Calculated properties

[HISS] O-site C with added H close to the a-Al2O3/a-In3GaZn2O8 interface, in the amorphous In3GaZn2O8, 5.3 Å away from interface 1 (remark: one site in one model; includes a wider rearrangement of the stack; an unsure charge correction; the passivant doesn't stay bonded at the defect; its depth differs with its charge; not checked against measurements): binding energy Eb referenced to an isolated H atom, positive for a bound state, for the Fermi level at the valence band maximum of amorphous In3GaZn2O8 = 5.94 eV, energy required to remove the H atom to a free atom, with the Fermi level at midgap of amorphous In3GaZn2O8 = 4.35 eV, hydrogen binding energy (positive when bound, relative to the free atom) for EF at the bottom of the conduction band of amorphous In3GaZn2O8 = 3.39 eV
[HISS] P on Si's site with added H near the interface of SiO2 on Si0.75Ge0.25(001) strained to Si, distance from interface 1 into the Si0.75Ge0.25: 3.5 Å (remark: one site in one model; not checked against measurements): binding energy with respect to atomic H (positive = exothermic binding), q = +1 → +1 = 0.82 eV
[HSE06] Si on Ga's site with added H near the interface of pseudomorphic Al0.25Ga0.75N on GaN(0001), 3.6 Å into the GaN from interface 1, the Ga face, (0001), of GaN against Al0.25Ga0.75N (remark: one site in one model; the passivant doesn't stay bonded at the defect; not checked against measurements): binding energy with respect to atomic H (positive = exothermic binding), q = +1 → +1 = -0.79 eV, H binding energy Eb (free-atom reference, EF at the GaN VBM, positive = bound) = 2.66 eV, Eb vs. free H atom (EF = Ev + Eg/2 in GaN, > 0 if bound) = 1.06 eV
[HISS] P on Si's site with added H near the interface of HfO2 on Si(001), 0.4 Å into the Si from interface 1, the upper (001) face of Si against HfO2 (remark: one site in one model; the passivant doesn't stay bonded at the defect; includes a wider rearrangement of the stack; not checked against measurements): binding energy with respect to atomic H (positive = exothermic binding), q = -1 → -1 = 0.77 eV
[r²SCAN] V_O–H pair near the Al2O3/GaN(0001) heterointerface, a-Al2O3/GaN(000-1) N-face, interface 2, 1.1 Å into the a-Al2O3 (remark: one site in one model; the defect moves or rebonds away from this site; a lower structure may be missing; the passivant doesn't stay bonded at the defect; its depth differs with its charge; not checked against measurements): H binding energy Eb (free-atom reference, EF at the GaN VBM, positive = bound) = 2.74 eV, Eb vs. free H atom (EF = Ev + Eg/2 in GaN, > 0 if bound) = 1.56 eV
[r²SCAN] an O vacancy with added H near the interface of amorphous SiO2 on amorphous InGaZnO4, 1.5 Å into the amorphous SiO2 from interface 2 (remark: one site in one model; not checked against measurements): binding energy with respect to atomic H (positive = exothermic binding), q = +1 → +1 = 3.89 eV
[r²SCAN] B on Si's site with added H near the interface of Si4O5N2 on Si(001), 1.1 Å into the Si from interface 1 (remark: one site in one model; not checked against measurements): binding energy with respect to atomic H (positive = exothermic binding), q = 0 → 0 = 3.48 eV, Eb vs. free H atom (EF = EV of Si, positive if bound) = 2.96 eV, BE relative to gas-phase atomic H (EF = (EC + EV)/2 of Si, positive = favorable binding) = 3.33 eV, E_bind (isolated H atom reference, EF = E_CBM(Si), > 0 if bound) = 2.95 eV
[HISS] As on Ga's site with added H near the interface of Al2O3 on cation-terminated In0.5Ga0.5As(001), 3.1 Å into the In0.5Ga0.5As from interface 1, the upper cation-terminated (001) face of In0.5Ga0.5As against Al2O3 (remark: one site in one model; the defect moves or rebonds away from this site; the passivant doesn't stay bonded at the defect; not checked against measurements): energy gain on capture of a neutral H atom from vacuum (Fermi level at the In0.5Ga0.5As conduction-band minimum, positive if exothermic) = 1.84 eV
[HISS] S on Si's site with added H near the interface of pseudomorphic Si0.75Ge0.25 on Si(001), distance from interface 1 into the Si0.75Ge0.25: 3.3 Å (remark: one site in one model; not checked against measurements): binding energy with respect to atomic H (positive = exothermic binding), q = +1 → +1 = 2.65 eV, H binding energy Eb (free-atom reference, EF at the Si0.75Ge0.25 VBM, positive = bound) = 2.30 eV, Eb vs. free H atom (EF = Ev + Eg/2 in Si0.75Ge0.25, > 0 if bound) = 2.65 eV, energy gain on capture of a neutral H atom from vacuum (Fermi level at the Si0.75Ge0.25 conduction-band minimum, positive if exothermic) = 2.50 eV
[HISS] C on O's site with added H near the interface of amorphous HfO2 on amorphous In2O3, 6.4 Å into the amorphous In2O3 from interface 1 (remark: one site in one model; includes a wider rearrangement of the stack; an unsure charge correction; its depth differs with its charge; not checked against measurements): binding energy Eb referenced to an isolated H atom, positive for a bound state, for the Fermi level at the valence band maximum of amorphous In2O3 = 6.16 eV, energy required to remove the H atom to a free atom, with the Fermi level at midgap of amorphous In2O3 = 4.68 eV, hydrogen binding energy (positive when bound, relative to the free atom) for EF at the bottom of the conduction band of amorphous In2O3 = 3.20 eV
[HISS] O vacancy with added H near the amorphous Al2O3/amorphous InGa3Zn2O8 interface, in the amorphous Al2O3, 5.2 Å away from interface 1 (remark: one site in one model; a lower structure may be missing; the passivant doesn't stay bonded at the defect; its depth differs with its charge; not checked against measurements): binding energy with respect to atomic H (positive = exothermic binding), q = +2 → +2 = 1.43 eV
[r²SCAN] Al-site La with added H close to the a-Al2O3/a-InGaZnO4 interface, in the amorphous Al2O3, 1.1 Å away from interface 1 (remark: one site in one model; includes a wider rearrangement of the stack; not checked against measurements): binding energy Eb referenced to an isolated H atom, positive for a bound state, for the Fermi level at the valence band maximum of amorphous InGaZnO4 = 4.74 eV, energy required to remove the H atom to a free atom, with the Fermi level at midgap of amorphous InGaZnO4 = 3.98 eV, hydrogen binding energy (positive when bound, relative to the free atom) for EF at the bottom of the conduction band of amorphous InGaZnO4 = 3.23 eV
[HISS] a regular Ge-Ge bond with added H near the interface of GeO2 on Ge(001) (model 2), 0.0 Å into the Ge from interface 1 (remark: one site in one model; not checked against measurements): binding energy with respect to atomic H (positive = exothermic binding), q = 0 → 0 = 0.82 eV
[HSE06] V_O+H near the interface of the HfO2/SiO2/Si(001) stack (model 2), d = 0.0 Å into Si, interface 1: upper Si(001)/SiO2 (remark: one site in one model; not checked against measurements): binding energy with respect to atomic H (positive = exothermic binding), q = 0 → 0 = 1.37 eV, Eb vs. free H atom (EF = EV of Si, positive if bound) = 2.28 eV, BE relative to gas-phase atomic H (EF = (EC + EV)/2 of Si, positive = favorable binding) = 1.72 eV, E_bind (isolated H atom reference, EF = E_CBM(Si), > 0 if bound) = 1.71 eV
[HISS] H added to a regular Si-Si bond near the interface of SiO2 on unstrained Si0.25Ge0.75(001), distance from interface 2 into the Si0.25Ge0.75: 0.7 Å (remark: one site in one model; the passivant doesn't stay bonded at the defect; the defect moves or rebonds away from this site; its rebonding leaves an atom further out short of a bond; not checked against measurements): energy gain on capture of a neutral H atom from vacuum (Fermi level at the Si0.25Ge0.75 conduction-band minimum, positive if exothermic) = 1.74 eV
[r²SCAN] interfacial N dangling bond backed by two Si and one Ga, with H added, in Si3N4 on the polar faces of GaN, a-Si3N4/GaN(0001) Ga-face, interface 1, 1.1 Å into the a-Si3N4 (remark: one site in one model; a lower structure may be missing; not checked against measurements): Eb vs. free H atom (EF = Ev + Eg/2 in GaN, > 0 if bound) = 3.99 eV, energy gain on capture of a neutral H atom from vacuum (Fermi level at the GaN conduction-band minimum, positive if exothermic) = 2.81 eV
[HSE06] an O vacancy with added H near the interface of amorphous Al2O3 on β-Ga2O3(-201), 6.0 Å into the β-Ga2O3 from interface 1 (remark: one site in one model; the passivant doesn't stay bonded at the defect; its depth differs with its charge; not checked against measurements): binding energy (positive if bound) relative to a free H atom (Fermi level at the VBM of β-Ga2O3) = 4.91 eV, binding energy (positive if bound) relative to a free H atom (Fermi level at mid-gap of β-Ga2O3) = 2.82 eV
[HSE06] an O vacancy with added H near the interface of amorphous La2O3 on amorphous HfO2, 0.5 Å into the amorphous HfO2 from interface 1 (remark: one site in one model; a lower structure may be missing; the passivant doesn't stay bonded at the defect; includes a wider rearrangement of the stack; not checked against measurements): binding energy with respect to atomic H (positive = exothermic binding), q = +2 → +2 = 1.55 eV, binding energy Eb referenced to an isolated H atom, positive for a bound state, for the Fermi level at the valence band maximum of amorphous La2O3 = 5.31 eV, energy required to remove the H atom to a free atom, with the Fermi level at midgap of amorphous La2O3 = 2.95 eV
[r²SCAN] (V_N + H) near the interface of polar-oriented GaN with overlying SiO2, d = 1.3 Å into GaN, interface 1: Ga-polar GaN(0001)/SiO2 (remark: one site in one model; the defect moves or rebonds away from this site; includes a wider rearrangement of the stack; its depth differs with its charge; not checked against measurements): binding energy with respect to atomic H (positive = exothermic binding), q = +1 → +1 = 2.02 eV, binding energy with respect to atomic H (positive = exothermic binding), q = 0 → 0 = 3.33 eV, energy gain on capture of a neutral H atom from vacuum (Fermi level at the GaN conduction-band minimum, positive if exothermic) = 3.33 eV
[HISS] P at the C site with added H near the interface between SiO2 and 4H-SiC(11-20), Δz = 2.1 Å into 4H-SiC from interface 1 (remark: one site in one model; not checked against measurements): binding energy with respect to atomic H (positive = exothermic binding), q = 0 → 0 = 2.53 eV, binding energy with respect to atomic H (positive = exothermic binding), q = -1 → -1 = 0.78 eV, hydrogen binding energy referenced to the isolated atom (Fermi energy at the center of the 4H-SiC bandgap, positive if favorable) = 2.53 eV, energy cost of removing the bound H as a free atom with EF at the conduction band edge of 4H-SiC = 1.60 eV
[r²SCAN] an N dangling bond (backed by two Si) with added H near the interface of Si3N4 on the polar faces of Al0.25Ga0.75N, 2.6 Å into the amorphous Si3N4 from interface 2, the N face, (000-1), of Al0.25Ga0.75N against Si3N4 (remark: one site in one model; a lower structure may be missing; not checked against measurements): Eb vs. free H atom (EF = Ev + Eg/2 in Al0.25Ga0.75N, > 0 if bound) = 4.10 eV, energy gain on capture of a neutral H atom from vacuum (Fermi level at the Al0.25Ga0.75N conduction-band minimum, positive if exothermic) = 2.95 eV
[HISS] V_O–H complex near the o-HfO2(100)/a-SiO2 interface, depth into orthorhombic HfO2 from interface 1: 0.7 Å (remark: one site in one model; not checked against measurements): binding energy with respect to atomic H (positive = exothermic binding), q = +1 → +1 = 3.83 eV, binding energy with respect to atomic H (positive = exothermic binding), q = 0 → 0 = 3.07 eV, binding energy with respect to atomic H (positive = exothermic binding), q = -1 → -1 = 3.33 eV, binding energy (positive if bound) relative to a free H atom (Fermi level at the CBM of orthorhombic HfO2) = 3.05 eV
[HSE06] O-site C with added H close to the a-HfO2/a-InGaZn4O7 interface, in the amorphous InGaZn4O7, 3.7 Å away from interface 1 (remark: one site in one model; a nearby site is lower; a lower state of another sort isn't counted; includes a wider rearrangement of the stack; the passivant doesn't stay bonded at the defect; an unsure charge correction; not checked against measurements): binding energy Eb referenced to an isolated H atom, positive for a bound state, for the Fermi level at the valence band maximum of amorphous InGaZn4O7 = 5.53 eV
[HISS] P_Si–H complex near the Si(001)/Si2N2O interface, 3.5 angstroms inside the silicon from interface 1 (remark: one site in one model; includes a wider rearrangement of the stack; an unsure charge correction; not checked against measurements): binding energy with respect to atomic H (positive = exothermic binding), q = +1 → +1 = 3.13 eV, Eb vs. free H atom (EF = EV of Si, positive if bound) = 4.00 eV, BE relative to gas-phase atomic H (EF = (EC + EV)/2 of Si, positive = favorable binding) = 3.30 eV, E_bind (isolated H atom reference, EF = E_CBM(Si), > 0 if bound) = 3.13 eV